DFT results

crystal & symmetry & case & theory & remark & result \\
\hline
Mg2AlBiO6 & R3 & - & GGA-PBEsol & doubtful & harmonic mean of the directional hole effective masses 2.196 m0 \\
tetragonal MgSc$_{2}$Se$_{4}$ & P-42m, #111 & - & GGA-PBEsol & - & harmonic mean of the directional hole effective masses 1.643 m0; Voigt–Reuss–Hill shear modulus 8.81 GPa; Hill-averaged Young's modulus 23.80 GPa; elastic stiffness c11 33.47 GPa; elastic stiffness c12 24.58 GPa \\
monoclinic HfSnPt$_{2}$S$_{8}$ & C2/c, #15 & - & r²SCAN & - & harmonic mean of the directional hole effective masses 0.922 m0; energy per atom referenced to the C2/m-ordered phase with 67% unlike pairs -8.546 meV per atom \\
PbMg2SeTe2 & Cm & on the lattice of PbCd2SeTe2 & r²SCAN & - & harmonic mean of the directional hole effective masses 0.771 m0 \\
monoclinic Li$_{2}$FeBr$_{5}$ & Cm, #8 & - & GGA-PBEsol & doubtful: the gap is so narrow that the bands may be inverted & harmonic mean of the directional hole effective masses 1.851 m0 \\
Ba2Zn2PSbO & Cm & on the lattice of Ba2Zn2PAsO & DFT-LDA & doubtful: the gap is so narrow that the bands may be inverted & harmonic mean of the directional hole effective masses 0.204 m0 \\
tetragonal CdAc$_{2}$O$_{4}$ & I4/mmm, #139 & - & r²SCAN & - & harmonic mean of the directional hole effective masses 0.595 m0 \\
orthorhombic Bi$_{2}$S$_{3}$ & Pccn, #56 & - & GGA-PBEsol & - & harmonic mean of the directional hole effective masses 0.435 m0 \\
tetragonal BaSrLi$_{2}$S$_{2}$F$_{2}$ & P4mm, #99 & - & vdW-DF2 & - & harmonic mean of the directional hole effective masses 1.114 m0; Voigt–Reuss–Hill shear modulus 26.91 GPa; Hill-averaged Young's modulus 67.69 GPa; elastic stiffness c11 96.70 GPa; elastic stiffness c12 17.50 GPa \\
rhombohedral GdCuF$_{6}$ & R-3m, #166 & - & r²SCAN & doubtful & harmonic mean of the directional hole effective masses 1.437 m0 \\
orthorhombic InGaSSe & Pmn2$_{1}$, #31 & biaxially strained by +2% in the (001) plane, cell otherwise fixed & DFT-LDA & doubtful: it relaxed to a cell whose proportions differ from the given one's by over 8% & harmonic mean of the directional hole effective masses 0.500 m0; energy difference ΔE with respect to the unstrained lattice 4.449 meV per atom; avg. in-plane stress (+ = tension) 1.514 GPa \\
NaSbSeTe & R3m & - & r²SCAN & doubtful & harmonic mean of the directional hole effective masses 0.549 m0 \\
Cu4Sc4Se7S & Imm2 & - & GGA-PBEsol & - & harmonic mean of the directional hole effective masses 1.099 m0 \\
orthorhombic CsY$_{2}$H$_{7}$ & Cmmm, #65 & - & GGA-PBEsol & - & harmonic mean of the directional hole effective masses 0.601 m0 \\
CaSb4 & P21/c & - & r²SCAN & doubtful & harmonic mean of the directional hole effective masses 0.491 m0 \\
triclinic Sr$_{2}$CaGa$_{2}$P$_{4}$ & P1, #1 & +1.5% axial strain in the [100] direction & r²SCAN & - & harmonic mean of the directional hole effective masses 0.361 m0 \\